Relaxed structures from a DFT study of these cases:
- rock-salt CaO with 8 Zn for Ca in 16 formula units; one quasi-random cell, stress-free
- wurtzite CaO with 8 Zn for Ca in 16 formula units; one quasi-random cell, stress-free
- wurtzite ZnO; stress-free

They can include metastable forms, forms that only their symmetry keeps from distorting, and reference structures, such as a clean host or a free molecule. Many lattices were held, and may come from another functional. Learned potentials proposed many of the starting structures, and made any amorphous part.

A crystal, started in the rock salt structure (8 Ca, 16 O and 8 Zn atoms), relaxed in PBEsol with the lattice free:
32
Lattice="4.6061 4.4632 4.6582 4.6157 4.5055 -4.711 -4.6001 4.4994 -4.7012" pbc="T T T"
O 2.283 6.855 -7.011
Zn 1.971 8.921 -6.965
O 2.316 11.195 -7.021
O 2.192 9.156 -4.924
Zn 2.438 11.237 -4.935
O 0.017 6.316 -4.777
O 4.511 11.326 -4.827
Ca -2.275 6.564 -4.695
O 4.559 6.724 -4.74
Ca 2.277 6.76 -4.712
Zn 0.373 4.41 -4.475
Zn 4.481 4.396 -4.392
O -2.797 4.518 -4.206
O 0.058 9.002 -2.844
Zn 2.19 9.067 -2.74
O 4.693 9.072 -2.555
O 0.479 4.488 -2.409
Ca 0.041 6.747 -2.439
Ca 4.574 6.813 -2.366
O 2.317 7.152 -2.397
O 2.431 11.013 -2.396
Zn 2.402 4.193 -2.184
Zn 4.546 11.012 -2.195
O 4.399 4.328 -2.106
O 2.38 4.5 -0.086
Ca -0.006 4.552 -0.087
Zn 4.498 4.707 -0.086
Ca 2.253 6.913 -0.05
O 4.635 6.939 -0.057
O 7.085 8.839 -0.005
Ca 2.339 4.502 2.295
Ca 4.659 6.715 2.282

A crystal, started in the rock salt structure (8 Ca, 16 O and 8 Zn atoms), relaxed in r2SCAN+rVV10 with the lattice free:
32
Lattice="4.5777 4.507 4.5766 4.5977 4.5245 -4.6145 -4.5689 4.5157 -4.5947" pbc="T T T"
O 2.252 6.871 -6.883
Zn 2.037 9 -6.844
O 2.319 11.234 -6.829
O 2.183 9.162 -4.784
O 0.016 6.458 -4.694
Zn 2.358 11.293 -4.68
Ca -2.246 6.637 -4.627
O 4.559 6.736 -4.629
Ca 2.263 6.791 -4.599
O 4.498 11.383 -4.576
O 2.46 4.421 -4.496
Zn 0.261 4.485 -4.49
Zn 4.517 4.446 -4.339
O -2.669 4.533 -4.213
O 0.068 9.045 -2.688
Zn 2.224 9.098 -2.581
O 0.385 4.521 -2.371
O 4.615 9.116 -2.369
O 2.407 11.111 -2.417
Zn 2.366 4.268 -2.258
Ca 0.03 6.779 -2.334
Ca 4.566 6.802 -2.293
O 2.306 7.144 -2.321
Zn 4.563 11.152 -2.268
O 4.411 4.386 -2.116
O 2.374 4.516 -0.095
Ca -0.021 4.564 -0.054
Zn 4.508 4.604 -0.073
Ca 2.278 6.913 -0.028
O 4.661 6.993 -0.036
Ca 4.622 6.769 2.237
Ca 2.322 4.516 2.303

A crystal, started in the rock salt structure (8 Ca, 16 O and 8 Zn atoms), relaxed in LDA with the lattice free:
32
Lattice="4.5377 4.4389 4.5357 4.5479 4.4611 -4.5688 -4.5269 4.4501 -4.5586" pbc="T T T"
O 2.236 6.774 -6.816
Zn 2.002 8.866 -6.771
O 2.293 11.076 -6.774
O 0.014 6.325 -4.652
O 2.163 9.043 -4.748
Zn 2.361 11.129 -4.661
Ca -2.219 6.536 -4.59
O 4.503 6.64 -4.587
Ca 2.232 6.697 -4.559
O 4.453 11.223 -4.557
Zn 0.281 4.399 -4.426
Zn 4.456 4.394 -4.292
O -2.674 4.475 -4.15
O 0.064 8.911 -2.689
Zn 2.184 8.966 -2.584
O 4.591 8.978 -2.374
O 2.39 10.937 -2.391
O 0.403 4.451 -2.344
Ca 0.029 6.678 -2.325
Ca 4.52 6.711 -2.276
O 2.283 7.051 -2.302
Zn 2.346 4.196 -2.214
Zn 4.521 10.973 -2.225
O 4.355 4.31 -2.074
Ca -0.015 4.5 -0.057
O 2.342 4.455 -0.086
Zn 4.442 4.598 -0.071
Ca 2.244 6.826 -0.03
O 4.596 6.878 -0.036
O 6.971 8.788 0.079
Ca 4.582 6.668 2.221
Ca 2.303 4.451 2.275

A crystal, started in the wurtzite structure (8 Ca, 16 O and 8 Zn atoms), relaxed in PBEsol with the lattice free:
32
Lattice="7.0477 0.0109 0.0093 0.0159 6.0584 5.2362 -0.0029 -6.0762 5.2638" pbc="T T T"
Zn 3.43 -1.911 2.243
Zn 7.028 -1.887 2.225
Ca 5.349 0.982 2.157
Zn 1.64 1.026 2.291
O 3.353 2.06 2.604
O 1.693 -0.945 2.667
O 5.243 -1.157 2.755
O 0.08 1.868 3.074
Zn 6.99 -3.997 4.798
Ca 1.646 -0.989 4.899
Ca 3.433 2.206 4.908
Zn 5.223 5.114 4.887
Ca 5.219 -1.089 5.011
Zn 1.707 5.228 4.996
O 5.293 -5.03 5.117
Ca 3.269 -4.038 5.142
Ca 6.994 2.101 5.293
O 6.997 4.327 5.413
O 3.466 4.397 5.508
O 1.385 -5.067 5.576
O 7.01 -2.228 5.599
O 5.141 1.029 5.583
O 3.38 -1.964 5.678
O 1.782 1.03 5.678
Zn 3.416 -1.937 7.615
Zn 1.785 1.137 7.62
Ca 0.098 -2.07 7.808
Ca 5.127 1.062 7.84
O 0.072 2.2 7.973
O 3.292 2.3 8.128
O 5.136 -1.184 8.172
O 1.898 -0.777 8.255

A crystal, started in the wurtzite structure (8 Ca, 16 O and 8 Zn atoms), loosely relaxed in r2SCAN+rVV10 with the lattice free:
32
Lattice="7.0981 0.0078 0.0049 0.0101 6.0902 5.1709 -0.0034 -6.1059 5.1958" pbc="T T T"
Zn 3.459 -1.911 2.227
Zn 7.078 -1.893 2.186
Ca 5.369 0.989 2.183
Zn 1.641 1.032 2.261
O 1.702 -0.953 2.602
O 3.356 2.078 2.557
O 5.289 -1.181 2.712
O 0.086 1.872 3.034
Zn 7.039 -4.023 4.74
Ca 1.65 -0.999 4.844
Zn 5.259 5.143 4.827
Ca 3.438 2.228 4.869
Zn 1.725 5.255 4.949
Ca 5.265 -1.109 4.985
O 5.34 -5.061 5.055
Ca 3.301 -4.066 5.094
Ca 7.041 2.105 5.252
O 7.048 4.345 5.296
O 3.495 4.436 5.425
O 1.399 -5.094 5.477
O 7.068 -2.257 5.532
O 5.167 1.037 5.466
O 3.4 -1.978 5.58
O 1.785 1.03 5.597
Zn 3.428 -1.943 7.52
Zn 1.788 1.141 7.54
Ca 5.152 1.074 7.739
Ca 0.096 -2.075 7.756
O 0.064 2.216 7.845
O 5.163 -1.182 8.03
O 3.307 2.314 7.995
O 1.915 -0.778 8.136

A crystal, started in the wurtzite structure (8 Ca, 16 O and 8 Zn atoms), loosely relaxed in LDA with the lattice free:
32
Lattice="6.9816 0.0104 0.0065 0.0135 5.9995 5.1304 -0.0045 -6.0168 5.1572" pbc="T T T"
Ca 5.296 0.975 2.135
Zn 3.404 -1.888 2.211
Zn 6.962 -1.863 2.174
Zn 1.623 1.016 2.25
O 3.315 2.046 2.533
O 1.678 -0.938 2.588
O 5.2 -1.154 2.695
O 0.086 1.845 3.023
Zn 6.92 -3.96 4.698
Ca 1.616 -0.982 4.797
Ca 3.395 2.196 4.812
Zn 5.173 5.066 4.785
Ca 5.172 -1.083 4.932
Zn 1.696 5.174 4.903
O 5.246 -4.984 5.009
Ca 3.236 -4.007 5.052
Ca 6.929 2.081 5.214
O 6.931 4.288 5.275
O 3.437 4.367 5.392
O 1.362 -5.023 5.454
O 6.944 -2.219 5.496
O 3.338 -1.946 5.541
O 5.086 1.023 5.45
O 1.769 1.017 5.554
Zn 3.371 -1.919 7.456
Zn 1.767 1.122 7.474
Ca 0.094 -2.047 7.685
Ca 5.073 1.055 7.686
O 0.07 2.182 7.793
O 5.077 -1.17 7.98
O 3.257 2.279 7.953
O 1.884 -0.765 8.08
